[HSE06] Ba₂LuWO₆ [C2/m], at the lattice parameters of Ca₂LuWO₆: theoretical band gap = 0.00 eV
[PBEsol+U] La₄PdO₈ [Cmmm]: theoretical band gap = 1.25 eV